DFT results

| formula | case | method | remark | energy referenced to the wurtzite polymorph [meV per formula unit] |
|---|---|---|---|---|
| gallium and lutetium co-doped AlN, rocksalt phase, at 12.5% and 12.5% of the cation sites, respectively | zero external stress, random alloy modelled by one Al36Ga6Lu6N48 SQS | HSE06 on r2SCAN+rVV10 geometries | the same calculation in r2SCAN+rVV10 missed its lab check | 372.1 |
| B3 (zinc blende) AlN substitutionally doped with 2.08 cation% Ca and 2.08 anion% O | zero external stress, random alloy modelled by one Al47CaN47O SQS | r2SCAN+rVV10 | not checked against measurements | 53.7 |
| zb-AlN:Li,Ti with Li on 8.33% and Ti on 16.7% of cation sites | zero external stress, random alloy modelled by one Al36Ti8Li4N48 SQS | HSE06 on r2SCAN+rVV10 geometries | not checked against measurements | 108.8 |
| (Ca, Ti) co-doped layered hexagonal Al0.67Sc0.33N with 4.17% Ca and 4.17% Ti on the cation sites, layers held flat | zero external stress, random alloy modelled by one Al28Sc16Ti2Ca2N48 SQS | HSE06 on r2SCAN+rVV10 geometries | not checked against measurements | 55.0 |
| lithium and silicon co-doped GaN, rocksalt phase, at 2.08% and 4.17% of the cation sites, respectively | zero external stress, random alloy modelled by one Ga45Si2LiN48 SQS | HSE06 on r2SCAN+rVV10 geometries | the same calculation in r2SCAN+rVV10 missed its lab check | 909.6 |
| lithium and yttrium co-doped ZnO, rocksalt phase, at 16.7% and 16.7% of the cation sites, respectively | zero external stress, random alloy modelled by one Zn32Li8Y8O48 SQS | r2SCAN+rVV10 | this method missed its lab check | -0.2 |
| rs-AlN with 4.17 cation% Fe | zero external stress, random alloy modelled by one Al46Fe2N48 SQS | DFT (LDA) | the same calculation in r2SCAN+rVV10 missed its lab check | 157.0 |
| (Ca, Ge) co-doped layered hexagonal GaN with 4.17% Ca and 4.17% Ge on the cation sites, layers held flat | zero external stress, random alloy modelled by one Ga44Ca2Ge2N48 SQS | DFT-PBEsol | not checked against measurements | 438.3 |
| zb-BeO:Mg with Mg on 8.33% of cation sites | zero external stress, random alloy modelled by one Be44Mg4O48 SQS | DFT (LDA) | not checked against measurements | 20.2 |
| zinc blende AlN with Ti on 8.33% of the cation sites and C on 8.33% of the anion sites | stress-free, one quasi-random Al44Ti4C4N44 cell | r2SCAN+rVV10 | not checked against measurements | 49.3 |
| (Mg, Hf) co-doped layered hexagonal Al0.75Sc0.25N with 8.33% Mg and 8.33% Hf on the cation sites, layers held flat | zero external stress, random alloy modelled by one Al28Sc12Hf4Mg4N48 SQS | r2SCAN+rVV10 | not checked against measurements | 47.2 |
| zinc blende Al0.75Sc0.25N with C on 2.08% of the anion sites and O on 2.08% of the anion sites | zero external stress, random alloy modelled by one Al36Sc12CN46O SQS | HSE06 on r2SCAN+rVV10 geometries | not checked against measurements | 111.3 |
| cation-anion co-doped bulk Al0.75Sc0.25N in the graphite-like hexagonal phase (sheets held planar, Si replacing 2.08% of cations and C replacing 2.08% of anions) | zero external stress, random alloy modelled by one Al35Sc12SiCN47 SQS | r2SCAN+rVV10 | not checked against measurements | 126.3 |
| zb-Al0.75Sc0.25N:Ca,Zr with Ca on 8.33% and Zr on 8.33% of cation sites | zero external stress, random alloy modelled by one Al28Sc12Zr4Ca4N48 SQS | DFT (LDA) | not checked against measurements | 123.3 |
| (Sr, Si) co-doped layered hexagonal AlN with 8.33% Sr and 8.33% Si on the cation sites, layers held flat | zero external stress, random alloy modelled by one Al40Sr4Si4N48 SQS | DFT-PBEsol | not checked against measurements | 267.1 |
| zinc and molybdenum co-doped GaN, rocksalt phase, at 25% and 8.33% of the cation sites, respectively | zero external stress, random alloy modelled by one Ga32Zn12Mo4N48 SQS | DFT (LDA) | the same calculation in r2SCAN+rVV10 missed its lab check; an electronic state is unsure; a structure has almost no gap, so the k-mesh may be too coarse | 609.8 |
| rock salt ZnO with Li on 4.17% of the cation sites and compensating vacancies on 2.08% of the O sites | stress-free, one quasi-random Zn46Li2O47 cell | DFT-r2SCAN | the same calculation in r2SCAN+rVV10 missed its lab check | 171.0 |